Calculated properties

zinc-blende ZnS (space group F-43m), Ti on Zn's site, net spin 1 μB at charge +1 and 2 μB at charge 0 / DD-r2SCAN (remark: such barriers missed their lab check, and real ones can be far lower) / classical capture barrier from the configuration-coordinate curves (electron capture at charge +1) 1.68 eV / Marcus capture barrier (electron capture at charge +1) 1.45 eV / classical capture barrier from the configuration-coordinate curves (hole capture at charge 0) 1.69 eV / Marcus capture barrier (hole capture at charge 0) 1.57 eV
wet-etch step in which H3PO4 in water breaks the Sn-O bond of the SnO2 cluster model Sn(OH)F2-OSn(OH)3, 3 additional explicit water molecules, 1 M etchant, pathway in which the metal first binds the incoming group / LC-ωPBE-D3(BJ)/SMD//B3LYP-D4 (remark: this method missed its lab check; the change with temperature is unreliable; rough, as its top isn't a saddle; the metal has fewer neighbors than in many solids, so may react far more easily than its film; the metal may hold too few waters; ωB97M-V's barriers on metals are below measured ones; forms with a further bridge, which can be much lower, were left out) / log10 of the Eyring rate per bond in s⁻¹ (80 °C, 1 mol/L of etchant) 5.2 / log10 of the Eyring rate per bond in s⁻¹ (160 °C, 1 mol/L of etchant) 6.6